First-principles data

crystal	symmetry	system	method	remark	result
ordered W$_{0.5}$Mo$_{0.5}$S$_2$	No. 160	uniaxial strain ∥ [1-100]: +1.5%, transverse dimensions constant	PBE+D3(BJ)	-	E$_{strained}$ − E$_{unstrained}$ 2.700 meV atom⁻¹; axial stress under uniaxial loading (tensile positive) 3.494 GPa
Ga2InN3	P-3m1	-	PBE	doubtful: the gap is so narrow that the bands may be inverted	harmonic average of the effective mass of holes over crystal directions 0.632 m_e
In2AlSb3	P3m1	-	r2SCAN+rVV10	-	calculated lowest direct band-gap energy E$_{dir}$ 0.628 eV
GePb3C3Sn	P3m1	-	rVV10	-	formation energy per atom 1.13 eV/atom